Calculations on the band of the symmetric C-H stretch of CH2 bonded to two C (mixed with the symmetric C-H stretch of CH3 bonded to C; one mode per cell) at the reacting site after the step N-H* + Si(nPr)Cl3 → N-Si(nPr)Cl2* + HCl on β-Si3N4(0001) with 6.0 NH2/nm² and 6.0 NH/nm² (A_cell = 1.5 nm²) with PBEsol (remark: not checked against measurements; the product may have lower forms) yield an infrared intensity (per cell, field normal to the surface) of 2.7 km/mol.

With rev-vdW-DF2, we obtain for the band of the bend of CH bonded to two C and Hf (mixed with the bend of OH bonded to Si; the 5th highest in wavenumber of 6 such; 3 modes per cell) at the reacting site after the step O-Hf(C5H5)(NMe2)2* → O-HfH(C5H5)(NMe2)* + MeN=CH2 (earlier: HfCp(NMe2)3 binds at O-H and loses NMe2 as HNMe2) on α-cristobalite SiO2(101) surface with 4.9 single silanol groups per nm² (A_cell = 1.6 nm²) (remark: not checked against measurements; the product may have lower forms) an infrared intensity (per cell, field normal to the surface) of 80 km/mol.